## amorphous SiO2 with a methylated surface, used as a model of SiOCH, having 2.8 Si-CH3 and 1.4 OH per square nanometer, bis(2,4-dimethylpentadienyl)ruthenium adsorbed on a full inhibitor layer of (dimethylamino)trimethylsilane (bound by SiMe3(NMe2) + H* → SiC3H9* + C2H7N; 0.7 per nm²), 1.45 nm² supercell
optB88-vdW//r2SCAN+rVV10 results
remark: not checked against measurements; one patch of a glass that a learned potential made; the slab may have a lower form
adsorption energy of the intact molecule, negative when bound: -0.90 eV

## InAs:Si (F-43m, N_Si = 5.6×10²⁰ cm⁻³, 3.12% of As sites), ordered neutral dopants, r2SCAN+rVV10 lattice parameters of the pristine host, spin-orbit coupling neglected
HSE06 on r2SCAN geometries results
remark: not checked against measurements
folding-corrected band slope dE/dk at the Fermi surface relative to the undoped band's: 1.01
spectral weight of the unfolded band at the Fermi surface: 90 %
fraction of the band's weight on silicon at the Fermi surface: 4.9 %
replaced-atom character of the undoped band at the Fermi surface: 2.3 %

## diamond cubic Si in Fd-3m, O on Si's site
r2SCAN with HSE06 band edges results
remark: a further charge may be stable
highest stable charge state: 0.00 e
lowest charge state that is stable: -1 e

## Ni(PF3)3* on Al/Ni-terminated NiAl(110) precovered with 4.9 Al(CH3)/nm², surface cell area 1.64 nm²
optB88-vdW//rev-vdW-DF2 results
remark: the same calculation in rev-vdW-DF2 missed its lab check on clean surfaces
formation energy (reference phases: Ni(s), HF(g), PH3(g), H2(g)): -7.31 eV
change in E_ads with respect to the pristine surface (positive = less strongly bound): -0.10 eV

## hydrogen-terminated Si(001)-2×1 surface with one phosphorus atom just beneath the reaction site, reaction BH3(g) + H* → BH2* + H2(g) (exchange with a surface group; the two bonds swap partners) at a surface Si atom, 2.36 nm² surface cell
r2SCAN+rVV10 results
ZPE contribution to the adsorption energy of the precursor state before reaction: 0.13 eV
change in zero-point energy from the separated reactants to the separated products: -0.13 eV

## pristine Co(0001), N atom (bonded to H and 2 C, and to Co of the surface) of intact adsorbed pyrrole, areal coverage of 1.19 per square nanometer
RPBE ΔSCF on r2SCAN+rVV10 geometries results
remark: its lab check passed, but had no case like this
Fermi-referenced N 1s XPS binding energy calibrated to a single measured peak: 400.09 eV

## 1T-HfS2, Ru substituting for Hf
r2SCAN+rVV10 with HSE06 band edges results
remark: such peaks were too low in GaN
PL band maximum ħω_max for radiative capture of a CBM electron in charge state 0: 0.81 eV

## the gas-phase dissociative electron attachment e⁻ + LuF3 → LuF2 + F⁻
r2SCAN-D4//ωB97X-D3(BJ) results
remark: not checked against measurements
thermodynamic threshold (T = 0 K): 3.14 eV